First-principles data

compound, case, functional, remark, share of the named motion in the band [%]
"SiO2 (amorphous, surface OH: 4.1 nm⁻²)", "band of the bend of OH bonded to Si (mixed with the Si-O stretch of OH bonded to Si; motion of the slab's own bonds; the 4th highest in wavenumber of 4 such; one mode per cell) at the reacting site after the step O-H* + O-MoCl4* → (O)2MoCl3* + HCl (earlier: MoCl5 binds at O-H and loses Cl as HCl), 1.5 nm² cell", r2SCAN+rVV10, "one small patch, and a learned potential made the glass; the product may have lower forms", 60